DFT results

[CHGNet 0.3.0 (machine-learned potential)] SnZrPb2O6 (space group P4mm, #99), under an applied pressure of 7.5 GPa: enthalpy relative to the Fm-3m structure = 1.14 meV/atom